Computed values

Within LDA on r2SCAN+rVV10 geometries, a free-standing (100) film of 6 cation layers cut from polar orthorhombic (Pca21) Hf0.5Zr0.5O2 (polar axis c, Hf and Zr in alternate planes, 1×2 cell, bare, doped with 2 Ga for Hf and 1 O vacancy per 51 Å² cell, dopants in the second cation layer at the face with the lower vacuum level before doping) (remark: the same calculation in r2SCAN+rVV10 missed its lab check; the doped film is only metastable; the doped film is only metastable with the dopants in the middle) is found to have an E_seg(Ga) vs. slab center, negative means segregation is favored of -0.578 eV per Ga.